Calculations on polar orthorhombic zirconia with DFT (LDA) yield a calculated band gap of 3.79 eV. In experiments on ZrO2 (phase not stated), the band gap is 5.8 eV (gate oxide).

With PBE+D3, we obtain for monoclinic ordered In0.5Ga0.5As (Cm) a calculated band gap of 0.00 eV. Measurements on In0.5Ga0.5As (alloy, F-43m) find a band gap of 0.72 eV (polycrystal, 300 K, direct, n = 5e16 to 2.5e18 cm-3, photoconductivity).

With LDA (VWN), we obtain for rhombohedral Co3Pd (R-3m) a calculated band gap of 0.00 eV.

Calculations on tetragonal ordered In0.5Al0.5P (P-4m2) (+0.8% biaxial strain parallel to (001)) with DFT (LDA) yield a calculated band gap of 1.52 eV. In experiments on In0.5Al0.5P (alloy, F-43m), the smallest direct gap is 2.61 eV (film, 6e+17 carriers per cm³, p-type cladding layer in laser structure, photoreflectance).